densified amorphous SiO₂ network, reaction Si-O + HCl → Si-Cl + H-O of one molecule with one Si-O bond, for one 1.65 Å Si–O bond chosen for its low-energy transition state, attacked Si coordinated by 4 O, leaving O by 2 Si, Si–O–Si angle 116° by PBE0-D3(BJ) on r2SCAN+rVV10 geometries (remark: not checked against measurements; the glass is a bond-switching model) => energy of the unreacted molecule adjacent to the bond vs. the isolated molecule and guest-free glass -0.39 eV
glassy Ta₃N₅, reaction Ta-N + H2 → Ta-H + H-N of one molecule with one Ta-N bond, at one representative 2.01 Å Ta–N bond, attacked Ta coordinated by 6 N, leaving N by 4 Ta at 87°, 94° and 152° to that bond by rev-vdW-DF2 on r2SCAN+rVV10 geometries (remark: not checked against measurements; a learned potential made the glass; the search is unsure in glasses with a metal) => energy of the unreacted molecule adjacent to the bond vs. the isolated molecule and guest-free glass 0.37 eV